## MgCdS2 (Pna21), (100) surface plane
r²SCAN+rVV10 results
surface energy: 0.63 J/m2

## CdBe4Te5 (I-4), (120) surface
r²SCAN+rVV10 results
surface energy: 0.51 J/m2

## Na3Al13Te20 (R3), (10-10) surface plane
r²SCAN+rVV10 results
surface energy: 0.35 J/m2

## Li4HgSn3F18 (R-3), (0001) surface
r²SCAN+rVV10 results
surface energy: 0.64 J/m2